crystal  case  theory  remark  IAO atomic charge of silicon in the electronic ground state [e]
SiO2 on (001)-oriented Si  Si atom (bonded to 1 F at 1.61 Å and 3 Si at 2.33 to 2.43 Å; bonded to the added F; 0.8 Å into the Si from the interface) at a Si dangling bond (backed by three Si) with added F (charge 0; at the interface) in a stack  HSE06  one small model of the interface  0.62
SiO2 on 4H-SiC(11-20)  Si atom (bonded to 4 C at 1.78 to 1.90 Å; bonded to the added C; 5.1 Å into the 4H-SiC from the interface) at interstitial C (charge 0; spin moment 2 μB; 6.4 Å into the 4H-SiC from the interface) in a stack  HSE06  one small model of the interface  1.09